AlTi3B (Pm-3m)
functional: PET-OMat-S (machine-learned potential)
frequency of the lowest Γ-point optical mode (negative values denote imaginary frequencies): 196.6 cm^-1

Ag2SeI4 (I4/m), at the lattice parameters of Ag2TeI4
functional: r2SCANh
calculated band gap: 2.16 eV